We ran DD-PBE0 on HSE06 geometries on a germanium-on-zirconium substitution complexed with a nitrogen-on-oxygen substitution in monoclinic zirconium(IV) oxide in P21/c (charge 0, spin 1/2, on the O site with 3 Zr at a mean 2.09 Å, about C1 symmetry, nucleus: O with 3 Zr at 2.03 to 2.17 Å, 3.01 Å from the atom with the most spin) (remark: this charge is never the stable one) and found that its isotropic ¹⁷O hyperfine coupling a is -4.19 MHz, its axial ¹⁷O hyperfine coupling b (A∥ = a + 2b) is -3.16 MHz, its quadrupole coupling eQVzz/h of ¹⁷O is -0.67 MHz and its net spin on the atom (in its Voronoi cell) is 0.019 electrons.

We ran DD-PBE0 on HSE06 geometries on a tantalum-on-hafnium substitution complexed with nitrogen in an interstitial position in monoclinic hafnium(IV) oxide (charge +1, spin 1/2, about C1 symmetry, nucleus: O with 3 Hf at 2.05 to 2.08 Å, 3.16 Å from the atom with the most spin) (remark: this charge is never the stable one) and found that its isotropic ¹⁷O hyperfine coupling a is -10.5 MHz, its axial ¹⁷O hyperfine coupling b (A∥ = a + 2b) is -6.34 MHz, its quadrupole coupling eQVzz/h of ¹⁷O is -1.18 MHz and its net spin on the atom (in its Voronoi cell) is 0.035 electrons.

We ran r²SCAN on HSE06 geometries on a platinum-on-aluminum substitution in α-aluminum(III) oxide (charge +2, spin 1/2, about C1 symmetry, nucleus: O with 3 Al at 1.91 to 2.10 Å and 1 Pt at 1.96 Å, 1.96 Å from the atom with the most spin) (remark: in a test radical the isotropic part was over 25% off the all-electron value) and found that its isotropic ¹⁷O hyperfine coupling a is -3.99 MHz and its axial ¹⁷O hyperfine coupling b (A∥ = a + 2b) is -5.56 MHz.